Computed values

Formula  Symmetry  Case  Method  Result
CsClF6  R-3m  -  mBJ  median ħω of optical transitions 8.246 eV
trigonal HfZr3S6Se2  P3m1, #156  -  TM  median ħω of optical transitions 3.456 eV
hexagonal KCuSe  P6_3/mmc, #194  -  r2SCAN  median ħω of optical transitions 4.364 eV
rhombohedral La2PbHfO6  R3, #146  -  LAK  median ħω of optical transitions 7.582 eV
orthorhombic CuAlS2  Fdd2, #43  -  HSE06  median ħω of optical transitions 7.892 eV
CuCNO  P63mc  -  r2SCAN  median ħω of optical transitions 6.881 eV
kesterite Cu2ZnGeS4  I-4, #82  -2% [110] uniaxial strain  r2SCAN  median ħω of optical transitions 5.100 eV; energy difference ΔE with respect to the unstrained lattice 2.556 meV atom⁻¹; uniaxial stress σ (positive in tension) -2.108 GPa
orthorhombic GaAlS3  Cmc2_1, #36  -  rev-vdW-DF2  median ħω of optical transitions 6.027 eV
trigonal SrSbAsO6  P312, #149  -  r2SCAN  median ħω of optical transitions 10.64 eV
triclinic BaSc2Te4O12  P-1, #2  -  LAK  median ħω of optical transitions 7.929 eV
rhombohedral CdSc2SnO6  R3, #146  +0.5% [0001] uniaxial strain  PBEsol  median ħω of optical transitions 7.436 eV; energy difference ΔE with respect to the unstrained lattice 0.109 meV atom⁻¹; uniaxial stress σ (positive in tension) 0.813 GPa
LaTaN2O  Fmmm  started as Fmmm  r2SCAN  median ħω of optical transitions 4.580 eV